DFT results

Q: What does DFT-r2SCAN give for ScCu4Sn (110) (space group F-43m, #216)?
A: The surface energy is 1.14 J/m².